ωB97M-V//ωB97X-D3(BJ) predicts that gaseous BH(NH3) (name: amminehydridoboron) (remark: a ground state's spin is unsure) has a cation relaxation energy (E_relaxed − E_neutral geometry) of -0.41 eV.

ωB97M-V//ωB97X-D3(BJ) gives gaseous PtBr2(CO)2 (name: dibromodicarbonylplatinum) a cation relaxation energy (E_relaxed − E_neutral geometry) of -0.59 eV and an anion energy change on optimisation from the neutral molecule's geometry of -0.90 eV.

ωB97M-V//ωB97X-D3(BJ) gives gaseous ZrCl2(OMe)2 (name: dichlorodimethoxozirconium) a cation relaxation energy (E_relaxed − E_neutral geometry) of -0.71 eV.

ωB97M-V//ωB97X-D3(BJ) predicts that gaseous ScH (name: scandium monohydride) (remark: a ground state's spin is unsure; spin-contaminated; not a one-electron transition, so may not be a spectrum's first strong band) has a cation relaxation energy (E_relaxed − E_neutral geometry) of 0.00 eV.